Calculated properties

| Crystal | Space group | Case | Functional | Remark | Energy relative to the P3m1 order with 50% unlike pairs [meV/atom] |
|---|---|---|---|---|---|
| Ir2TeSeF2 | P3m1 | P3m1-type order, 25% pairs of dissimilar atoms | vdW-DF3-opt2 | doubtful: it includes the strain energy of another functional's geometry | 365.8 |